Simulation summary

When the reaction SiMe3(NMe2) → C5H14NSi* + H* (by C-H scission; SiMe3(NMe2) = (dimethylamino)trimethylsilane) on bare CoSi2(111), ending in a Si-Co-Si trilayer (1.10 nm² cell) is calculated with r2SCAN+rVV10, the transition-state Bader charge of the reacting Si atom is 0.55 e, the transition-state Bader charge of the reacting C atom is 0.61 e and the transition-state Bader charge of the reacting H atom is -0.25 e.
We ran B3LYP-D4/C-PCM on the first transition state in the aqueous oxidation of the Si-Si bond of Si(OSiH3)2(SiH3)-SiH3 (a cluster model of silicon under its native oxide) by H2O2 (3 further explicit waters, etchant at 1 mol/L, multistep oxidation; at this point: Si-O forms and H transfer) and found that its distance between the central Si and the leaving Si is 2.355 angstrom, its imaginary frequency (absolute value) is 376 cm⁻¹, its Si-O distance (forming bond) is 1.999 angstrom and its entering group–reaction centre–leaving group angle is 86 deg.
When the gas-phase dissociation MoO2Cl2(NMe3) → MoOCl2(NMe3) + O is calculated with ωB97M-V//ωB97X-D3(BJ) (remark: not checked against measurements; a ground state's spin is unsure), the bond dissociation energy (BDE) at 0 K is 5.25 eV.
When C-alloyed polar Pca2₁ ZrO2 with C on 6.25% of cation sites (cell and ions relaxed to zero stress, single Zr30C2O64 SQS cell) is calculated with DFT-HSE06 (remark: not checked against measurements), the ⟨ε∞⟩ is 4.53.
We ran r2SCAN+rVV10 on Hf-doped wurtzite Al0.75Sc0.25N with Hf on 6.25% of cation sites and charge-compensating vacancies on 2.08% of cation sites ((0001) film, εxx = εyy = -2%, single SQS cell (Al32Sc12Hf3N48)) and found that its effective coordination number of Al is 4.0, its mean Al bond length is 1.887 angstrom, its effective coordination number of Sc is 4.0, its mean Sc bond length is 2.064 angstrom, its effective coordination number of Hf is 4.4 and its mean Hf bond length is 2.073 angstrom.
We ran HISS on C in an interstitial position in monoclinic hafnium oxide (total magnetization (μB): 0 for q = 0, 1 for q = -1, metastable minimum for q = -1) (remark: one charge is never the lowest (negative U)) and found that its generalised configuration coordinate offset ΔQ between the 0 and -1 charge states is 4.21 amu^½ Å and its peak atomic displacement for the 0/-1 charge-state pair is 0.44 angstrom.
We ran HSE06 on r2SCAN geometries on an O atom (bonded to 1 In, 1 Ga and 1 Zn; 2.83 Å from the defect) at interstitial H (charge +1; as a hydroxyl; nearest metals Ga at 2.3 Å, Ga at 2.4 Å, Zn at 2.6 Å, Zn at 2.6 Å and Ga at 2.9 Å) in amorphous InGaZnO4 (remark: such values missed their lab check; a learned potential made the glass) and found that its ¹⁷O quadrupole coupling constant (C_Q) is 4.19 MHz.
When H2 adsorbed on a full inhibitor layer of ethanethiol (bound by EtSH + OH* → C2H5S* + H2O; 4.5 per nm²) on a-Al2O3 (7.2 OH/nm²) (A = 1.11 nm² per cell) is calculated with transition-state theory on ωB97M-V//r2SCAN+rVV10 (remark: r2SCAN+rVV10 missed its lab check on layers' densities and losses; one patch of a glass that a learned potential made; the slab has a lower form), the common logarithm of k_des in s⁻¹ for the molecularly adsorbed species leaving intact at 150 °C is 12.9, the common logarithm of k_des in s⁻¹ for the molecularly adsorbed species leaving intact at 250 °C is 12.9, the common logarithm of k_des in s⁻¹ for the molecularly adsorbed species leaving intact at 350 °C is 12.8 and the common logarithm of k_des in s⁻¹ for the molecularly adsorbed species leaving intact at 450 °C is 12.8.
When the reaction [C6H17N2Si]* + Ta(NMe2)5 → NMe2* + [C6H17N2Si]Ta(NMe2)4* (Ta(NMe2)5 = pentakis(dimethylamido)tantalum) at a full inhibitor layer of bis(dimethylamino)dimethylsilane (bound by SiMe2(NMe2)2 → SiC6H17N2* + ½ H2; 1.9 per nm²) on bare Ru(0001) surface (10 Pa gas pressure, 1.57 nm² cell) is calculated with transition-state theory on optB88-vdW//r2SCAN+rVV10 (remark: not checked against measurements; from a constrained structure, not a true saddle; the final products' energy is unknown; with estimated vibrations), the log10 of the net turnover frequency in s⁻¹ at 150 °C, neglecting competing reactions is -35.7, the log10 of the net turnover frequency in s⁻¹ at 250 °C, neglecting competing reactions is -30.2 and the log10 of the net turnover frequency in s⁻¹ at 350 °C, neglecting competing reactions is -26.4.
When the gas-phase dissociative electron attachment e⁻ + AcOEt → CH3CH2OCO⁻ + CH3 (parent molecule: ethyl acetate) is calculated with ωB97M-V//ωB97X-D3(BJ) (remark: not checked against measurements), the reaction threshold energy from thermochemistry at 0 K is 2.68 eV.
When Lu,Ta co-doped antipolar orthorhombic Pbca HfO2 with 6.25% Lu and 6.25% Ta on the cation sites (cell and ions relaxed to zero stress, single Hf28Lu2Ta2O64 SQS cell) is calculated with r2SCAN+rVV10, the volume per cation is 32.94 Å³.
We ran harmonic transition-state theory on rev-vdW-DF2 on the conversion of adsorbed AlH3 and adsorbed RhCl3 into adsorbed AlH3Cl and adsorbed RhCl2 on Al/Rh-terminated RhAl(110) (remark: this method missed its lab check on barriers; no saddle, as the path falls straight to the products) and found that its log10 of the forward rate constant in s⁻¹ at 200 °C, per site at unit coverages is 13.0, its log10 of the forward rate constant in s⁻¹ at 300 °C, per site at unit coverages is 13.1, its log10 of the forward rate constant in s⁻¹ at 400 °C, per site at unit coverages is 13.1 and its log₁₀(k_−1/s⁻¹), reverse step, per site with θ = 1 for each reacting adsorbate, T = 300 °C is 4.1.